Q: What does rev-vdW-DF2 give for CCCHCCHCC(ads) on Ru(10-15)?
A: The minimum adsorbate–surface C–Ru distance is 2.02 Å, the length of the longest C-C bond within the adsorbed species is 1.47 Å and the maximum C–H bond distance in the adsorbate is 1.10 Å.

Task: estimate the rev-vdW-DF2 result for EtCOOH adsorbed on bare RuAl(110) (molecular adsorption, coverage 1.00 nm⁻²).
Answer: shortest C-Ru bond length between adsorbate and surface 2.08 Å

Q: What does r²SCAN+rVV10 give for RuCpEt(CO)2 adsorbed on bare RuO2(110) (coverage 0.85 per nm², intact) (remark: the slab's magnetism is unchecked; the slab's magnetism is probably much exaggerated)?
A: The shortest C-Ru bond length between adsorbate and surface is 2.60 Å, the shortest O-Ru bond length between adsorbate and surface is 2.25 Å, the maximum adsorption-induced Ru–C bond length change is -0.024 Å, the maximum adsorption-induced C–H bond length change is 0.016 Å and the maximum adsorption-induced C–O bond length change is 0.015 Å.